amorphous In-Ga-Zn oxide (In:Ga:Zn = 1:3:2), Ga atom (with a share of the trapped electrons; neighbours O at 1.85, 1.89 and 1.99 Å; nearest metal Ga at 2.53 Å; 1.61 Å from the defect) at an O vacancy (charge 0; the missing O was bonded to 3 Ga; nearest metals Ga at 1.4 Å, Ga at 1.6 Å, Ga at 3.3 Å, Zn at 3.3 Å and Zn at 3.3 Å)
functional: r2SCAN
remark: not checked against measurements; a learned potential made the glass; with the core hole its sign may differ
Ga 1s binding energy shift in the initial-state approximation, relative to the Ga mean in the pristine film: 0.07 eV
initial-state gallium 1s core-electron binding energy minus that of the same atom without the defect: 0.22 eV

amorphous Ga-Zn oxide (Ga:Zn = 2:1), Ga atom (bonded to 4 O; 3.99 Å from the defect) at interstitial H (charge -1; as H on metal; nearest metals Ga at 1.6 Å, Ga at 1.9 Å, Ga at 2.6 Å, Zn at 2.7 Å and Zn at 3.2 Å)
functional: r2SCAN
remark: not checked against measurements; a learned potential made the glass; usually not the lowest form at this charge; without the cell's charged background, about 0.2 eV higher per unit of positive charge; with the core hole its sign may differ
Ga 1s binding energy shift in the initial-state approximation, relative to the Ga mean in the pristine film: 0.64 eV
initial-state gallium 1s core-electron binding energy minus that of the same atom without the defect: -0.04 eV